Computed values

The band of the antisymmetric N-C stretch of CH3 bonded to N (mixed with the rock of CH3 bonded to N; the lower in wavenumber of 2 such; one mode per cell) at the reacting site after the step O-HfCl3* + Me2NNH2 → O-HfCl2(NHNMe2)* + HCl (earlier: HfCl4 binds at O-H and loses Cl as HCl) on α-cristobalite SiO<sub>2</sub>(101) with a single-silanol density of 4.9 nm⁻² (1.6 nm² cell) was studied in GGA-PBEsol (remark: not checked against measurements; the product may have lower forms), where its absolute IR intensity A per cell (E-field perpendicular to the surface) equals 4.2 km/mol.